compound	space group	case	method	remark	result
Ca2CoTeO6	P21/c, No. 14	-	SevenNet-0 (machine-learned potential)	-	volume 12.2 Å³ per atom
Bi4Sb2Se4Te5	Cm	sheet, 2 layers	HSEsol	-	theoretical smallest direct gap 0.852 eV
ZrCuGe	Pnma, No. 62	hafnium atom occupying a zirconium lattice site, substitution level 1/8	r²SCAN	-	lattice constant a 6.550 Å; lattice constant b 3.989 Å; lattice constant c 7.377 Å; mean distance from the doped site to its 16 nearest neighbours 3.061 Å; change in volume per atom -0.321 %
ordered Cd0.2Zn0.8O	I-4m2, No. 119	copper atom occupying a zinc lattice site (site 1 of 2), substitution level 1/20	SevenNet-0+D3(BJ) (machine-learned potential)	-	substitution energy 2.47 eV
(010)-oriented double perovskite La2NiTiO6 surface	-	8.3 Å thick layer	r²SCAN+rVV10	-	largest spin moment on one atom 1.655 μB
Sc5CCl8	C2/m	N substituting for Cl (site 2 of 4), 1 in 16	LDA	-	density of states within about 0.4 eV of the Fermi level 0.384 states/eV per atom
Pd2AgGa	P4/mmm, No. 123	-	PET-OMat-S (machine-learned potential)	without LO-TO splitting	highest zone-center phonon 204 cm⁻¹
Pd3Ge4	R-3m	-	HSE06	-	theoretical band gap 0.00 eV